Computed values

Q: What does HSE06 give for B on Si's site next to S on C's site in 4H-SiC (P63mc) (4H polytype, charge 0, spin 1/2, on the hexagonal site of C and the hexagonal site of Si, about Cs symmetry, nucleus: Si with 4 C at 1.88 to 1.89 Å, 5.65 Å from the atom with the most spin) (remark: the cell is far too small for this state; sensitive to the k-mesh)?
A: The net spin on the atom (in its Voronoi cell) is 0.013 electrons, the net s spin on the atom (in its PAW sphere) is 0.003 electrons, the net p spin on the atom (in its PAW sphere) is 0.002 electrons and the net d spin on the atom (in its PAW sphere) is 0.001 electrons.